DFT results

tetragonal niobium nickel silicide NbNi2Si3 (P-4m2, #115)
functional: vdW-DF3-opt2
volume: 14.3 Å³/atom

rhombohedral NaGeAs (R3m, #160)
functional: SevenNet-l3i5+D3(BJ) (machine-learned potential)
volume: 22.8 Å³/atom

monoclinic Cd3Sc3As3SeS2 (Cm, #8)
functional: SevenNet-l3i5 (machine-learned potential)
volume: 28.4 Å³/atom

rhombohedral terbium boride Tb2B (R-3m, #166)
functional: HSE06
volume: 25.4 Å³/atom